First-principles data

Compound	Space group	System	Method	Remark	Result
ferroelectric orthorhombic Hf0.5Zr0.5O2 (space group Pca21) with 3.12% of the anion sites occupied by N and 3.12% by F	-	stress-free, single Hf16Zr16O60N2F2 special quasirandom structure, collective polarization reversal through the nonpolar tetragonal intermediate	r²SCAN+rVV10	not checked against measurements	polarisation switching barrier 65.1 meV per formula unit; reaction energy of polarization switching, E_final − E_initial, without dopant rearrangement 0.8 meV per formula unit; P_s = ΔP/2 along the c axis 50.7 μC/cm²
amorphous In-Ga-O with In:Ga = 1:2	-	O atom (neighbours Ga at 1.85 Å (which has 4 O), Ga at 1.87 Å (4 O), Ga at 2.01 Å (5 O); 1.96 Å from the defect) at an O vacancy with one H 3.4 Å away (charge +1; as H on metal; the missing O was bonded to 1 In and 3 Ga; the metals nearest to the vacant site are Ga at 1.8 Å, Ga at 2.0 Å, Ga at 2.2 Å, In at 2.7 Å and Ga at 3.3 Å)	LAK on r²SCAN geometries	such values missed their lab check; a learned potential made the glass	¹⁷O quadrupolar coupling constant C_Q 5.93 MHz; quadrupole asymmetry parameter η 0.21
AsGa	-	vacancy–H complex (V_Ga–H_i), total magnetic moment 1 μB for q = -1 and 0 μB for q = -2	DD-r²SCAN	such values missed their lab check	E_rel (q = -1, from the q = -2 geometry) 0.10 eV; S (q = -1, from the q = -2 geometry) 7.5; effective phonon frequency ħΩ for charge state -1 in the -1/-2 configuration coordinate diagram 13 meV; E_rel (q = -2, from the q = -1 geometry) 0.14 eV; S (q = -2, from the q = -1 geometry) 9.2; effective phonon frequency ħΩ for charge state -2 in the -1/-2 configuration coordinate diagram 14 meV
amorphous In-Ga-Zn oxide (In:Ga:Zn = 5:1:3)	-	O atom (bonded to 2 In and 2 Zn; 3.43 Å from the defect) at interstitial H (charge -1; as a hydroxyl; nearest metals Zn at 2.5 Å, Zn at 2.8 Å, In at 2.8 Å, In at 2.8 Å and Zn at 2.8 Å)	LAK on r²SCAN geometries	such values missed their lab check; a learned potential made the glass; it may ionize in a larger cell; metals trap two of the electrons, and in HSE06 such forms are almost never as stable as charge +1; includes a lasting rearrangement of the glass; the sign means little, as η is near 1	¹⁷O quadrupolar coupling constant C_Q -2.37 MHz
amorphous Si2N2O with surface concentrations [NH2] = 1.7 nm⁻², [OH] = 3.4 nm⁻² and [NH] = 3.4 nm⁻²	-	etch step (*N)(*O)2Si(NH2) + HF(g) → (*O)2SiF(NH2) + *NH (HF breaking the Si-N back bond, with a neighbouring group of the surface as the proton's relay), at the silicon atom that originally has 1.63 and 1.64 Å Si-O bonds and 1.71 and 1.72 Å Si-N bonds, losing the 1.72 Å bond, 1.18 nm² per cell	r²SCAN+rVV10	one patch of a glass that a learned potential made; one site of one small amorphous model; the saddle covers only part of the step; the surface is metastable, as it has a lower form	ΔZPE‡ (relative to the adsorbed state) -0.11 eV; ΔZPE (separated reactants → TS) -0.02 eV
GaP	-	Si–vacancy complex (Si_Ga–V_Ga), charge 0, spin 1, about Cs symmetry, nucleus: P with 3 Ga at 2.35 Å, with the most spin, mean of 2 alike	HSE06	the isotropic part lacks core polarization	³¹P principal hyperfine coupling constant (smallest in magnitude) 128 MHz; middle principal phosphorus-31 HFC value by magnitude 131 MHz; ³¹P A-tensor principal component of greatest magnitude 436 MHz
S in a subsurface interstitial site below the Si-terminated (011) face of RhSi in the MnP structure	-	cell axes with b < a < c, 1.3 S/nm², most stable site 2.15–4.3 Å below the surface	rev-vdW-DF2	a whole plane shifted sideways, so it may depend on the slab's size	h_S above the clean-surface top atomic plane -4.12 Å; S–Si nearest-neighbour distance 2.09 Å; S–Rh nearest-neighbour distance 2.21 Å; AIM atomic charge q_S -0.67 e
F dopant at the O site of amorphous Ga-Zn-O with cation ratio Ga:Zn = 1:5	-	O site originally coordinated by two Ga at 1.80 and 1.82 Å and one Zn at 1.96 Å	DD-PBE0	a learned potential made the glass; not checked against measurements; one site in one model; includes a lasting rearrangement of the glass	O vacancy filling energy relative to ½F2 (q = 0 empty, q = +1 filled, E_F at the CBM, negative if exothermic) -3.99 eV; O vacancy filling energy relative to ½F2 (q = +2 empty, q = +1 filled, E_F at the CBM, negative if exothermic) -6.56 eV
amorphous InGaZnO4 with 6.9 OH per nm²	-	band of the O-H stretch of hydrogen-bonded OH bonded to Ga (one mode per cell) at the reacting site after the step O-SnMe3* + H2O → O-SnMe2(OH)* + CH4 (earlier: SnMe4 binds at O-H and loses Me as CH4), 1.2 nm² cell	r²SCAN+rVV10	one small patch, and a learned potential made the glass; the product may have lower forms	average bond length for the stretching mode 0.977 Å; axial component of the bond's Cartesian interatomic force constant 42.6 eV/Å²; H-bond length d(H···O) 1.83 Å
amorphous In-Zn-O with In:Zn = 1:5	-	O atom (bonded to 4 Zn; 3.15 Å from the defect) at interstitial H (charge +1; as a hydroxyl; nearest metals Zn at 2.3 Å, Zn at 2.4 Å, Zn at 2.5 Å, Zn at 2.5 Å and Zn at 2.8 Å)	r2SCAN	not checked against measurements; a learned potential made the glass; without the cell's charged background, about 0.2 eV higher per unit of positive charge; with the core hole its sign may differ	initial-state oxygen 1s core-electron binding energy minus its mean value in the film without defects 0.20 eV; initial-state O 1s core-level binding energy shift relative to the same atom in the defect-free structure 0.20 eV
4% biaxially tensile-strained free-standing ML 2H-WSe2 containing one P_Se defect	-	-	HSE06	not checked against measurements	formation energy when neutral (from black P and solid Se) 1.45 eV
amorphous Ga-Zn-O with Ga:Zn = 1:1	-	Zn atom (bonded to 4 O; to 5 O without the defect; 2.39 Å from the defect) at an O vacancy holding one H (charge -1; as H on metal; the missing O was bonded to 2 Ga and 2 Zn; nearest metals Ga at 1.1 Å, Ga at 1.7 Å, Zn at 2.3 Å, Zn at 2.4 Å and Zn at 3.5 Å)	LAK on r²SCAN geometries	such values missed their lab check; a learned potential made the glass; metals trap two of the electrons	C_Q(⁶⁷Zn) 14.5 MHz
the aqueous oxidation of the Si-B bond of SiH2(OH)-BH3⁻ (a cluster model of boron-doped silicon) by H2O2 with HF	-	3 further explicit waters, etchant at 1 mol/L, its parts already together, one-step oxidation	ωB97M-V/C-PCM//B3LYP-D4	this method missed its lab check; another of the molecules may react from a side branch more easily; B3LYP-D4 and ωB97M-V disagree, so the saddle may be misplaced; probably too high, as this functional overestimates saddles with a long O-O bond	effective activation Gibbs energy at 25 °C (maximum rise above the lowest preceding minimum, reactants included) 124.5 kJ/mol; base-10 logarithm of the per-bond Eyring rate in s⁻¹ at 25 °C and a pre-associated etchant concentration of 1 mol L⁻¹ -9.0
amorphous In-Zn-O with In:Zn = 2:1	-	Zn atom (bonded to 4 O; to 5 O without the defect; 2.34 Å from the defect) at an O vacancy (charge 0; the missing O was bonded to 3 In and 1 Zn; nearest metals In at 1.7 Å, In at 2.2 Å, Zn at 2.3 Å, In at 2.7 Å and Zn at 3.4 Å)	r2SCAN	not checked against measurements; a learned potential made the glass; it may ionize in a larger cell; with the core hole its sign may differ	initial-state zinc 1s core-electron binding energy minus its mean value in the film without defects 0.14 eV; initial-state Zn 1s core-level binding energy shift relative to the same atom in the defect-free structure 0.50 eV
gaseous IrCl3(NH2)	-	name: amidotrichloroiridium	G0W0@ωB97X-D3(BJ)//ωB97X-D3(BJ)	not checked against measurements	binding energy of occupied level 13, counted from the highest, with levels of like energy grouped 13.5 eV; binding energy of occupied level 14, counted from the highest, with levels of like energy grouped 13.6 eV; binding energy of occupied level 15, counted from the highest, with levels of like energy grouped 14.2 eV; binding energy of occupied level 16, counted from the highest, with levels of like energy grouped 14.7 eV; binding energy of occupied level 17, counted from the highest, with levels of like energy grouped 17.1 eV; binding energy of occupied level 18, counted from the highest, with levels of like energy grouped 18.7 eV
amorphous mixed oxide of indium, gallium and zinc in the atomic proportions 2:3:1	-	O atom (bonded to 2 In and 1 Ga; 2.46 Å from the defect) at an O vacancy holding one H (charge -1; as H on metal; the missing O was bonded to 3 In and 1 Ga; nearest metals Ga at 2.0 Å, In at 2.3 Å, In at 2.3 Å, In at 2.4 Å and Ga at 2.8 Å)	r2SCAN	such values missed their lab check; a learned potential made the glass; it may ionize in a larger cell; metals trap two of the electrons, and in HSE06 such forms are almost never as stable as charge +1; includes a lasting rearrangement of the glass; the sign means little, as η is near 1	¹⁷O quadrupolar coupling constant C_Q 2.26 MHz; quadrupole asymmetry parameter η 0.96
Nb	Im-3m, no. 229	freestanding 3.99 nm (110) film, at 300 K, for charge transport in the [001] direction in a slab of 17 atomic planes	RPBE on rescaled r²SCAN geometries	not checked against measurements; a lower magnetic state may have been missed	ballistic-limit G/W 88.0 G₀/nm; area-normalized ballistic conductance 1.70 ×10¹⁵ S/m²; per-area ballistic conductance ratio (G/A)/(G/A)_bulk 0.897; bulk-normalized conductivity (CRTA, same τ as bulk) 0.831
GaSb	-	Bi substitutional on Ga	r²SCAN+rVV10 with HSE06 band edges	-	q_min (lowest stable charge state) 0.00 e
Al	Fm-3m, no. 225	Pt randomly substituted for Al, 2.9 defects per 100 lattice sites	PBEsol	-	shortest Pt–Pt distance 3.11 Å; closest Pt···Al contact 2.63 Å; shortest Al–Al distance 2.68 Å
β-ZrF4(100) + 1 ZrF4 unit	-	ligand transfer F* + AlCl(CH3)2 → CH3* + AlFCl(CH3), which hands CH3 to the added Zr atom (originally bonded to 6 F), simulation cell with a 1.54 nm² cross-section parallel to the surface	rev-vdW-DF2//r²SCAN+rVV10	not checked against measurements	E_ads of the reactant prior to reaction (more negative = stronger binding) -1.34 eV; ΔE_r between separated reactants and separated products, surface in its lowest-lying structure found 0.43 eV
the aqueous equilibrium [Zr(H2PO4)(OH)(H2O)6]²⁺ + H3PO4 ⇌ [Zr(H2PO4)2(H2O)6]²⁺ + H2O	-	ligand, in any protonation state: phosphate	PBE0-D3(BJ)/SMD//B3LYP-D4 with 12 explicit outer waters	not checked against measurements, and ωB97M-V/SMD's mean absolute error on binding constants is 2.5 log units	decimal logarithm of the equilibrium constant K at 25 °C 2.1
monoclinic Ga2O3	-	Zn substitutional on Ga, Ga site surrounded by 4 O atoms averaging 1.84 Å away, m_tot(q = 0) = 1 μB, m_tot(q = -1) = 0 μB, q = -1 not in its ground-state configuration	HSE06	the carrier changes its orbital on the way; such barriers missed their lab check, and real ones can be far lower	ΔE_b for electron capture, q = 0 (classical, from potential energy curves along the configuration coordinate) 0.64 eV; Marcus electron-capture barrier, q = 0 1.03 eV
interstitial Fe near the interface of SiO2 on Si(001) (model 2)	-	1.5 Å into the Si from interface 1, bonded to 4 O at charge +2, bonded to 6 Si at charge -2	HISS	one site in one model; includes a wider rearrangement of the stack; the defect moves or rebonds away from this site; a charge may be bound only by the small cell	disproportionation energy U_eff for 2 D^q → D^(q+1) + D^(q−1), q = 0 0.44 eV
amorphous Ga-Zn-O with Ga:Zn = 5:1	-	O atom (bonded to 3 Ga; 2.45 Å from the defect) at an O vacancy (charge +2; the missing O was bonded to 3 Ga; nearest metals Ga at 1.8 Å, Ga at 1.9 Å, Ga at 2.6 Å, Ga at 3.2 Å and Ga at 3.3 Å)	r2SCAN	not checked against measurements; a learned potential made the glass; includes a lasting rearrangement of the glass; without the cell's charged background, about 0.2 eV higher per unit of positive charge; with the core hole its sign may differ	initial-state oxygen 1s core-electron binding energy minus its mean value in the film without defects 0.06 eV; initial-state O 1s core-level binding energy shift relative to the same atom in the defect-free structure -0.17 eV
monoclinic HfO2	-	S–W complex (S_O–W_Hf), charge +1, spin 1/2, on the O site with 4 Hf at a mean 2.20 Å, about C1 symmetry, nucleus: Hf with 7 O at 2.03 to 2.25 Å, 3.27 Å from the atom with the most spin, mean of 2 alike	HSE06	hardly checked against measurements for such a metal; the isotropic part lacks core polarization	smallest-magnitude principal value of the ¹⁷⁷Hf hyperfine tensor 8.21 MHz; hafnium-177 hyperfine interaction tensor eigenvalue with the middle absolute value 8.67 MHz; principal component of A(¹⁷⁷Hf) with the largest absolute value 10.6 MHz
m-O2Zr	-	Mg–Nb complex (Mg_Zr–Nb_Zr), charge -2, spin 1/2, about C1 symmetry, nucleus: Zr with 7 O at 2.06 to 2.28 Å, 3.44 Å from the atom with the most spin	PBEsol on HSE06 geometries	hardly checked against measurements for such a metal; the isotropic part lacks core polarization	⁹¹Zr anisotropic hyperfine coupling constant b (A∥ = a + 2b) 0.69 MHz
bare ZnO(10-10) in the wurtzite structure	-	ordered monolayer of the phosphonic acid C10H6F17O3P (R-PO(OH)2 → RPO3H* + H*, R = 1H,1H,2H,2H-perfluorodecyl, H* on a surface anion), 1.99 molecules/nm², 1 per cell	rev-vdW-DF2	this kind of calculation missed its lab check; such changes were mostly too negative	ΔΦ (vacuum level shift, no band bending) 0.47 eV
rutile O2Sn	P4_2/mnm, no. 136	native O interstitial, total magnetic moment 1 μB for q = +1 and 0 μB for q = 0	r²SCAN + one-dimensional multiphonon theory with HSE06 coupling	one charge would lose its carrier to a band; from an extrapolated curve; other routes probably dominate; such values missed their lab check badly, and real capture can be far faster	direct multiphonon hole capture cross-section at 300 K, charge state 0 2e-24 cm²
hydroxylated anatase TiO2(001) surface (4.7 terminal OH/nm²)	-	C atom (in C11H18OTi; bonded to 3 C and Ti; one of 5 alike) of the adsorbed product of the step O-H* + O-Ti(C5Me5)(OMe)2* → (O)2Ti(C5Me5)(OMe)* + MeOH (earlier: Ti(C5Me5)(OMe)3 binds at O-H and loses OMe as MeOH), surface concentration Γ = 0.78 nm⁻²	r²SCAN+rVV10	the real surface's full reconstruction is left out; the product may have lower forms	smallest bond length d(C–C) 1.42 Å; d_max(C–C) 1.49 Å; length of the C–Ti bond 2.45 Å; vertical distance above the highest heavy atom of the adsorbate-free surface 2.5 Å
O vacancy with 2 added H atoms near the amorphous Al2O3/amorphous SiO2 interface	-	0.5 Å into the a-SiO2 from interface 1	HSE06	one site in one model	total spin magnetisation in charge state +2 0.00 μB
α-Al2O3	R-3c, no. 167	C–Zn complex (C_Al–Zn_Al), charge +3, spin 3/2, about C3 symmetry, nucleus: Zn with 3 O at 1.88 Å, part of the defect, 5.19 Å from the atom with the most spin	HSE06	a state with opposed spins is lower; the ground state is unsure; the isotropic part lacks core polarization	⁶⁷Zn Fermi contact parameter a 0.04 MHz; b(⁶⁷Zn) (hyperfine convention A∥ = a + 2b) 0.03 MHz
diffusion of the pair of substitutional P and a vacancy on Si sites along the (011) twin boundary in MnP-type NiSi	-	-	RPBE	not checked against measurements	energy barrier to migration along [100] 1.41 eV; energy barrier to migration along [01-1] 1.41 eV; minimum migration barrier over directions, relative to the bulk value 0.03 eV; migration barrier in the easiest direction minus the bulk's, plus the segregation energy -0.23 eV